DFT results

Crystal & Symmetry & Case & Theory & Result \\
\hline
monoclinic Cu₂SiS₃ & - & biaxially strained by +3% in the (001) plane & HSE12 & effective mass of electrons 0.26 m_0 \\
ZnCdTe₂ & P4̄m2 & +1.5% uniaxial deformation along [110] & DFT-r2SCAN & unit cell dimension a 4.483 Å; lattice parameter c 12.70 Å; ρ_calc 5.634 g/cm³; mean nearest-neighbour distance 2.728 Å; shortest Cd–X distance (X in the first shell) 2.819 Å; maximum first-shell Cd–neighbour separation r_max 2.824 Å \\
RhNi₂Cu₂Al₅ & P4mm & - & HSE12s & calculated E_gap 0.00 eV \\
RbScS2 & P63/mmc & - & optB88-vdW & calculated E_gap 1.74 eV \\
CoCuO4 & I41md & at 4 GPa & HSE03 & net spin moment 0.41 Bohr magnetons per atom \\
Ba₂UPbO₆ & Fm3̄m & - & DSH & calculated Eg (direct) 3.274 eV \\
VIrRhCo & Pmmm & - & DFT-HSE06 & K0 310 GPa \\
C₉H₉NO₂ & P1̄ & biaxially strained by +1.2% in the (001) plane & HSE06+D3 & unit cell dimension a 7.384 Å; unit-cell edge length b 8.220 Å; lattice parameter c 8.216 Å; ρ_calc 1.413 g/cm³; mean nearest-neighbour distance 1.132 Å; shortest N–X distance (X in the first shell) 1.010 Å \\